{"compound": "monoclinic PdPt3Hf4", "space_group": "Pm, monoclinic", "method": "DFT-HSE06", "energy of formation [eV per atom]": -1.17}